* HfPrSbO6 [P312]: crystal optics for second-harmonic generation (r²SCAN's bands, shifted to HSE06's gap) shortest phase-matched harmonic 271 nm, birefringence at 1064 nm 0.118, walk-off of the best phase-matched direction at 1064 nm 3.3 degrees
* Cs3TaO8 [I-42m]: crystal optics for second-harmonic generation (r²SCAN's bands, shifted to HSE06's gap) shortest phase-matched harmonic 616 nm, birefringence at 1064 nm 0.012